DFT results

Task: estimate the rev-vdW-DF2 result for monoclinic AlVSe<sub>4</sub> (#10) (keeping the AlTaSe<sub>4</sub> lattice).
Answer: avg. NN distance r<sub>NN</sub> 2.522 Å and mean bond length between the V site and its 6 nearest neighbours 2.517 Å

Q: What does DFT (PBEsol) give for Rb2AgHoF6 (I4/m) (on the lattice of Rb2NaHoF6)?
A: The avg. NN distance r<sub>NN</sub> is 2.289 Å and the mean bond length between the Ag site and its 6 nearest neighbours is 2.355 Å.

Task: estimate the r2SCAN+rVV10 result for PbSnO3 (C2/m) (+1.5% biaxial strain in the (001) plane, other dimensions held).
Answer: avg. NN distance r<sub>NN</sub> 2.100 Å, minimum first-shell coordination distance d<sub>min</sub> of Sn 2.039 Å and longest Sn–neighbour distance in the first coordination sphere 2.179 Å

Q: What does r2SCAN meta-GGA give for trigonal Hg<sub>3</sub>Zn<sub>5</sub>S<sub>6</sub>Te<sub>2</sub> (#156) (uniaxial strain ∥ [0001]: +1%, transverse dimensions constant)?
A: The avg. NN distance r<sub>NN</sub> is 2.430 Å, the minimum first-shell coordination distance d<sub>min</sub> of S is 2.311 Å and the longest S–neighbour distance in the first coordination sphere is 2.566 Å.